Crystal & Space group & System & Method & Remark & Result \\
\hline
hafnon (hafnium(IV) silicate) & - & Ti–N defect pair (Ti$_{\mathrm{Hf}}$–N$_{\mathrm{O}}$), charge 0, spin 1/2, about Cs symmetry, nucleus: Hf with 7 O at 2.10 to 2.28 Å and 1 N at 2.31 Å, 2.31 Å from the atom with the most spin & PBEsol on HSE06 geometries & the isotropic part lacks core polarization & isotropic component of the ¹⁷⁷Hf hyperfine tensor -14.1 MHz; ¹⁷⁷Hf anisotropic hyperfine parameter b (A∥ = a + 2b) -0.47 MHz \\
monoclinic ZrO2 & P21/c & C on O's site next to La on Zr's site, charge 0, spin 1/2, on the O site with 4 Zr at a mean 2.21 Å, about C1 symmetry, nucleus: Zr with 6 O at 2.03 to 2.22 Å and 1 C at 2.54 Å, 2.54 Å from the atom with the most spin & hybrid DFT (HSE06) & the isotropic part is numerically unsure by about 3 MHz; the isotropic part lacks core polarization & smallest-magnitude principal value of the ⁹¹Zr hyperfine tensor -36.7 MHz; ⁹¹Zr principal hyperfine coupling constant of intermediate magnitude -38.5 MHz; ⁹¹Zr hyperfine interaction tensor eigenvalue of greatest magnitude -73.7 MHz \\
hydroxylated α-Al$_{2}$O$_{3}$(0001) slab bearing 15.3 bridging OH per square nanometer of surface & - & band of the bend of OH bonded to two Al (mixed with the symmetric N-C stretch of CH3 bonded to N; rock of CH3 bonded to N; the higher in wavenumber of 2 such; one mode per cell) at the reacting site before the step O-H* + O-SiMe2(NMe2)* → (O)2SiMe2* + HNMe2 (earlier: SiMe2(NMe2)2 binds at O-H and loses NMe2 as HNMe2), slab model with a cell area of 1.4 nm² & r2SCAN+rVV10 & such values missed their lab check in r2SCAN+rVV10 & band position (harmonic approximation) 1011 cm-1 \\
initially bare amorphous InGaZnO4, after replacing 6.0 O per nm² by 2 Cl each & - & 1.16 nm² cell & rev-vdW-DF2//r2SCAN+rVV10 & a rebuilt layer, which a real surface needn't reach; one patch of a glass that a learned potential made & vacuum level offset between the modified and unmodified surfaces (modified minus unmodified), referenced to the bulk-like region of the slab 1.29 eV \\
zinc blende gallium monoarsenide & - & H–Se defect pair (H$_{\mathrm{i}}$–Se$_{\mathrm{As}}$), ground-state structure at each charge state q & DD-r2SCAN & the pair may not be bound & charge-state +2 relaxation volume, Fermi level pinned to the valence band edge 18.3 Å^3; charge-state +2 relaxation volume, Fermi level pinned to the conduction band edge 54.6 Å^3; lowest (most negative or least positive) strain derivative of the formation energy among defect orientations, (001) biaxial tension, charge state +2, Fermi level at the valence band maximum -99 meV/%; maximum dE_f/dε over defect orientations for biaxial tensile strain in the (001) plane, q = +2, E$_{F}$ at the VBM -96 meV/%; strain derivative of the defect formation energy for uniaxial stress along [110] (tensile strain positive), charge state +2, E$_{F}$ at the VBM, minimum over defect orientations -63 meV/%; max ∂E$_{form}$/∂ε for [110] uniaxial stress, tension positive, maximum taken over orientations, charge state q = +2, ε$_{F}$ = VBM -34 meV/% \\
otherwise clean Si(001)-2×1, strained by +1.5% in its plane & - & reaction SiH2* → SiH* + H* (decomposition of an adsorbed fragment; the group's H moves to a surface Si atom that is two bonds from its site) bridging the two atoms of one dimer (Si and Si), 2.44 nm² cell & transition-state theory on HSE06-D3(BJ)//r2SCAN+rVV10 & r2SCAN+rVV10 missed its lab check on barriers; the path was followed in a higher electronic state & common logarithm of the reaction rate constant over the barrier (s⁻¹) at T = 400 °C 4.3; common logarithm of the reaction rate constant over the barrier (s⁻¹) at T = 600 °C 6.3; common logarithm of the reaction rate constant over the barrier (s⁻¹) at T = 800 °C 7.6; common logarithm of the reaction rate constant over the barrier (s⁻¹) at T = 1000 °C 8.4 \\
bare Ir(111) & - & ordered monolayer of the alcohol C18H38O (R-OH → RO* + ½ H2, R = octadecyl), 4.49 molecules per nm², 2 per cell & rev-vdW-DF2 & this kind of calculation missed its lab check; such tilts were far too large & average inclination of the tails to the substrate normal 40 degrees \\
HfO2 & Pca21 & Si on Hf's site next to a vacancy of O, charge +1, spin 1/2, on the O site with 4 Hf at a mean 2.18 Å, about C1 symmetry, nucleus: O with 4 Hf at 2.12 to 2.32 Å, 4.11 Å from the atom with the most spin & hybrid DFT (HSE06) & the electron may be partly the host's own; the sign means little, as η is near 1 & e²qQ/h for ¹⁷O -1.17 MHz; EFG asymmetry (V$_{xx}$ − V$_{yy}$)/V$_{zz}$ 0.93 \\
wurtzite AlN doped with Hf (6.25% of cation sites), charge-compensated by cation vacancies (2.08% of cation sites) & - & (0001) layer under equibiaxial strain of +1%, one Al$_{44}$Hf$_{3}$N$_{48}$ special quasi-random cell, domain-wall-free polarity inversion through the h-BN-like layered structure & DFT (r2SCAN) & not checked against measurements & barrier height for polarization switching 292.8 meV per formula unit; energy difference between the reversed and initial states at fixed dopant positions 2.1 meV per formula unit; half the switched polarization along c 123.4 μC/cm² \\
free-standing (11$\bar{2}$0) film of hexagonal La$_{2}$O$_{3}$, space group P-3m1, 8 cation layers thick & - & orientation given for a 3.9 × 3.9 × 6.1 Å bulk cell, each surface carrying 2 adsorbed H$_{2}$O per 41 Å² & LDA on r2SCAN+rVV10 geometries & the same calculation in r2SCAN+rVV10 missed its lab check & surface energy (mean of both faces, relative to the crystal and free H2O at 0 K) -0.14 J/m²; mean H$_{2}$O uptake energy per molecule, relative to the adsorbate-free film (negative if downhill) -1.758 eV \\
wurtzite aluminium nitride & P6$_{3}$mc & Zr substitutional on Al, charge -1, spin 1, about C3v symmetry, nucleus: Al with 4 N at 1.89 to 1.92 Å, 4.58 Å from the atom with the most spin & r2SCAN on HSE06 geometries & - & ²⁷Al C$_{Q}$ 2.69 MHz; ∫(ρ↑ − ρ↓) dV over the atom's Voronoi cell 0.012 electrons \\
Rh adatom bearing a cyclic CCH$_{2}$CH$_{2}$CHCHCH$_{2}$CH$_{2}$CH ligand on Rh(100) & - & - & rev-vdW-DF2 & this method missed its lab check & formation energy with Rh(s), CH$_{4}$(g) and H$_{2}$(g) as reference states 6.61 eV \\
reaction TiCpCl3* → TiCpCl2* + Cl* on Si-terminated C49-TiSi2(021) (axes a < c < b) & - & - & harmonic transition-state theory on rev-vdW-DF2 & this method missed its lab check on barriers; an adsorbed state has a lower form, perhaps behind a barrier; DFT didn't follow the whole path & 200 °C forward rate constant, log10(k/s⁻¹) 10.8; 300 °C forward rate constant, log10(k/s⁻¹) 11.1; 400 °C forward rate constant, log10(k/s⁻¹) 11.2 \\
Cu & Fm-3m & Rh-F pair (Rh on Cu's site and F on Cu's site), 108-site supercell, 2.93 Å apart, on lattice sites 2.53 Å apart, sharing no host neighbours & PBEsol on rescaled r2SCAN geometries & the same calculation in r2SCAN missed its lab check on indium's pairs in Cu and Ag & binding energy (positive for attraction) -0.120 eV \\
an O vacancy near the interface of amorphous ZrO2 on amorphous Al2O3 & - & 4.1 Å into the amorphous Al2O3 from interface 1, at a site bonded to 3 Al & hybrid DFT (HSE06) & one site in one model; includes a wider rearrangement of the stack; not converged with the cell's size; this method missed its lab check; includes rebonding & vertical charge transition level above the VBM of amorphous ZrO$_{2}$ (charge 0 → +1) 2.32 eV; Franck-Condon relaxation energy in charge state +1 after the vertical transition from 0 2.01 eV; configuration coordinate displacement ΔQ for the +1/0 transition 7.8 amu^½ Å \\
3C-carborundum & F$\bar{4}$3m & P–B defect pair (P$_{\mathrm{Si}}$–B$_{\mathrm{C}}$), 3C polytype, charge +1, spin 1/2, about Cs symmetry, nucleus: C with 4 Si at 1.87 to 1.89 Å, 3.15 Å from the atom with the most spin, mean of 2 alike & r2SCAN on HSE06 geometries & probably depends on the cell's size; in a test radical the isotropic part was over 25% off the all-electron value & isotropic ¹³C hyperfine coupling constant 3.74 MHz; anisotropic ¹³C HFC A$_{aniso}$ (A∥ = A$_{iso}$ + 2A_aniso) 2.71 MHz \\